Calculated properties

crystal; space group; case; method; e²Qq/h (¹⁴N) [MHz]; ∫(ρ↑ − ρ↓) dV over the atom's Voronoi cell [electrons]
beta-silicon nitride; P63/m; Mg-for-Si substitution paired with an O-for-N substitution, charge +1, spin 1, on the N site with 3 Si at a mean 1.74 Å, about C1 symmetry, nucleus: N with 2 Si at 1.73 to 1.74 Å and 1 Mg at 2.01 Å, 3.09 Å from the atom with the most spin; r2SCAN on HSE06 geometries; 2.57; 0.490